First-principles data

When the band of the rock of CH3 bonded to C (mixed with the rock of CH3 bonded to N; the highest in wavenumber of 3 such; 5 modes per cell) at the reacting site after the step O-H* + Hf(NEtMe)4 → O-Hf(NEtMe)3* + HNEtMe on hydroxylated α-cristobalite SiO$_2$(101) (single silanols, 4.9 OH/nm²) (cell area 1.6 nm²) is calculated with rev-vdW-DF2 (remark: not checked against measurements; the product may have lower forms), the infrared intensity I$_⊥$ (per cell, field perpendicular to the surface plane) is 210 km/mol. We ran transition-state theory with Eckart tunneling on PBE0-D3(BJ)//ωB97X-D3(BJ) on the gas-phase silylation Mo(CH2CHCH2)Cp(CO)2 + SiH4 → Mo(CH2CHCH2)(SiH3)(CO)2 + CpH (remark: not checked against measurements) and found that its log10 k at 100 °C (high-pressure limit, k in cm³ molecule⁻¹ s⁻¹) is -44.5, its log10 k at 200 °C (high-pressure limit, k in cm³ molecule⁻¹ s⁻¹) is -37.8, its log10 k at 300 °C (high-pressure limit, k in cm³ molecule⁻¹ s⁻¹) is -33.4 and its log10 k at 400 °C (high-pressure limit, k in cm³ molecule⁻¹ s⁻¹) is -30.3. We ran ωB97X-D3(BJ) on gaseous Ru(cod)(CO)2 (cod: 1,5-cyclooctadiene) and found that its total dipole moment is 3.51 D. We ran ωB97M-V//ωB97X-D3(BJ) on the gas-phase dissociation BMeI⁻ → BMe + I⁻ (remark: not checked against measurements) and found that its D(0 K) is 0.46 eV. We ran ωB97M-V//ωB97X-D3(BJ) on the gas-phase dissociation LaCl2(OMe)⁻ → LaCl2⁻ + OCH3 (remark: not checked against measurements) and found that its D(0 K) is 4.67 eV. When Ca$_2$MgPd$_2$ [No. 71] (no grain boundaries, completely diffuse surface scattering, orientation average) is calculated with r2SCAN + a Boltzmann size-effect model (remark: not checked against measurements; its bulk resistivity comes from a calculation that missed its lab check), the resistivity of a 5 nm wide square wire at 295 K is 36.9 uOhm cm, the resistivity of a 10 nm wide square wire at 295 K is 22.1 uOhm cm, the resistivity of a 20 nm wide square wire at 295 K is 14.6 uOhm cm and the resistivity of a 50 nm wide square wire at 295 K is 10.0 uOhm cm. When a substitutional Sb impurity at the Ga site in zinc blende gallium monoarsenide [No. 216] (net charge +1, 1 unpaired e⁻, 1E20 defects/cc, free-carrier scattering omitted) is calculated with r2SCAN + T-matrix and Boltzmann transport (remark: this method missed its lab check on dopants that give free carriers; leaves out scattering by the defect's spin or reorientation), the LTC at 300 K with the defect modelled solely by its mass difference ΔM is 35.0 W m⁻¹ K⁻¹. We ran HSE06 on r2SCAN geometries on an O atom (bonded to 2 Ga and 1 Zn; to 2 Ga and 2 Zn without the defect; 2.89 Å from the defect) at an O vacancy holding one H (charge -1; as H on metal; the missing O was bonded to 2 Ga and 1 Zn; nearest metals Ga at 1.3 Å, Ga at 2.0 Å, Zn at 2.1 Å, Ga at 3.1 Å and Ga at 3.3 Å) in amorphous gallium zinc oxide with an atomic Ga:Zn ratio of 2:1 (remark: such values missed their lab check; a learned potential made the glass; metals trap two of the electrons, and in HSE06 such forms are almost never as stable as charge +1; the sign means little, as η is near 1) and found that its ¹⁷O QCC (C_Q) is 4.45 MHz. We ran one-shot HSE06 on r2SCAN+rVV10 orbitals and geometries on free-standing α-Ga$_2$O$_3$ in the corundum structure (R-3c, (0001) slab, thickness = 6 cation layers) (indexing cell 5.0 Å × 5.0 Å × 13.4 Å, HF uptake of 1 per 22 Å² per side) (remark: this method missed its lab check; sensitive to the arrangement of H; the k-mesh can miss a band edge) and found that its average bulk-referenced IP of the two surfaces is 10.55 eV. When a shorted capacitor of wurtzite Al0.67Sc0.33N (0001) between Rh-ended RhAl(001) electrodes (8 cation planes thick, ordered alloy with zigzag chains of the rarer cation, CsCl-type RhAl strained to fit the film, abrupt single-domain model) is calculated with PBEsol on r2SCAN+rVV10 geometries (remark: not checked against measurements; the electrode is strained by up to 5.3%), the out-of-plane electric field E$_z$ inside the film (negative if antiparallel to P) is -4.9 MV/cm. When ethylenediamine-mediated aqueous Si–N bond hydrolysis in the Si(NH$_2$)$_2$(OH)-NHSiH$_3$ cluster model of SiN_x (3 extra explicit H2O, [etchant] = 1 M, associative pathway) is calculated with ωB97M-V/SMD//B3LYP-D4 (remark: this method missed its lab check), the Gibbs free energy of association of the separated reactants into the reactant complex at 25 °C is 16.8 kJ mol⁻¹, the Gibbs free energy of the first transition state (Si-O bond formation and H transfer) relative to the separated reactants at 25 °C is 53.8 kJ mol⁻¹, the free energy of intermediate 1 (adduct) at 25 °C with respect to the separated reactants is 43.8 kJ mol⁻¹, the ΔG(separated reactants → TS2) at 25 °C (H transfer) is 65.7 kJ mol⁻¹, the ΔG(separated reactants → adduct Int2) at 25 °C is 1.0 kJ mol⁻¹ and the TS3 Gibbs energy vs. free reactants (2 H transfers, 25 °C) is 53.6 kJ mol⁻¹. When C on Ga's site in zinc-blende GaP [F-43m] is calculated with HSE, the shortest C–P separation, defect charge +1 is 2.00 Å, the displacement of C from the lattice site in charge state +1 is 0.02 Å, the shortest C–P separation, defect charge 0 is 1.87 Å, the displacement of C from the lattice site in charge state 0 is 0.44 Å, the shortest C–P separation, defect charge -1 is 1.82 Å and the displacement of C from the lattice site in charge state -1 is 0.85 Å. We ran PBE0-D3(BJ)//ωB97X-D3(BJ) on the reactant-complex minimum on the gas-phase potential energy surface for MoOF$_4$ + Si(OH)(CH$_3$)(OSiH$_3$)$_2$ → Mo(OSi(CH$_3$)(OSiH$_3$)$_2$)(OH)F$_4$ (singlet; second reactant: a molecular model of a silanol beside a methyl; surface modeled: a low-k organosilicate) (remark: not checked against measurements) and found that its ΔH_298 with respect to the isolated reactants is -71.4 kJ mol⁻¹. We ran transition-state theory on optB88-vdW//r2SCAN+rVV10 on the reaction Cl* + BuSH → SBu* + HCl (BuSH = butanethiol) on Si(100)-(2×1) with two Cl per dimer, one on each dimer atom (at a gas pressure of 10 Pa, in a 1.18 nm² simulation cell) (remark: r2SCAN+rVV10 missed its lab check on sticking probabilities; the saddle covers only part of the step) and found that its log10 of the net turnover frequency in s⁻¹ at 150 °C, neglecting competing reactions is -4.9, its log10 of the net turnover frequency in s⁻¹ at 250 °C, neglecting competing reactions is -4.2, its log10 of the net turnover frequency in s⁻¹ at 350 °C, neglecting competing reactions is -3.8 and its log10 of the net turnover frequency in s⁻¹ at 450 °C, neglecting competing reactions is -3.4. When the surface step AlH3* + RhCl3* → AlH3Cl* + RhCl2* on the Al/Rh-terminated (110) face of RhAl is calculated with optB88-vdW//rev-vdW-DF2 (remark: the same calculation in rev-vdW-DF2 missed its lab check; no saddle, as the path falls straight to the products; the top lies below the separated reactants or products), the maximum energy along the proposed reaction path, relative to the separately adsorbed reactants is -0.06 eV. When a-InGaZnO$_4$ (cooled at 270 K/ps) with interstitial H (168-atom cell, configuration 1, Fermi energy at the conduction band edge, ½H$_2$ reference) is calculated with DD-PBE0 (remark: a learned potential made the glass; not checked against measurements), the formation energy E^f[X^q] of the lowest-energy site, q = +1 is -0.54 eV, the formation energy at the most stable site in charge state -1 (hydride only at charge -1) is 0.15 eV and the minimum E$_{form}$ over sites (q = -1, hydroxyl next to 2 trapped electrons) is -0.20 eV.